DFT results

* BaSr2In3Sn3H3 (space group R3): RPA@r²SCAN mixing enthalpy with respect to P3m1 BaInSnH and P3m1 SrInSnH -0.690 meV/atom